r²SCAN+SOC predicts that TaTiV3W (R3m, rhombohedral) has a D(E) averaged from about 0.4 eV below to about 0.4 eV above E_F of 1.255 states/eV per atom.
HISS predicts that a Zr(La) center (9-fold site) in La8As5P (I-4, tetragonal) (on 1 of 16 sublattice sites) has a D(E) averaged from about 0.4 eV below to about 0.4 eV above E_F of 0.666 states/eV per atom.